Crystal	Space group	System	Functional	Average volume per atom [A^3/atom]
ordered Ta0.75Nb0.25C	Cmmm, orthorhombic	-	PBEsol	11.0
HfTi3Si2Ge2	Pm, monoclinic	at 6 GPa	LDA	14.8